CaV2O6 [C2/m], p-type transport / r²SCAN+SOC / maximum PF/τ at room temperature 25 ×10¹⁰ W/(m K² s) / maximum PF/τ at 600 K 33 ×10¹⁰ W/(m K² s) / maximum PF/τ at 900 K 35 ×10¹⁰ W/(m K² s)
Hg2CdSe3 [Cc], electrons / r²SCAN+SOC (remark: The undoped crystal's own electrons and holes change the coefficient by 10 μV/K or more up to 10¹⁸ per cm³ at 300 K, up to 10¹⁸ at 600 K and up to 10¹⁹ at 900 K, and the second set's often at heavier doping and lower temperature too. Those values hang on the gap, and on giving electrons and holes the same relaxation time. r2SCAN can close a real gap) / maximum PF/τ at room temperature 0.57 ×10¹⁰ W/(m K² s) / maximum PF/τ at 600 K 1.9 ×10¹⁰ W/(m K² s) / maximum PF/τ at 900 K 4.0 ×10¹⁰ W/(m K² s)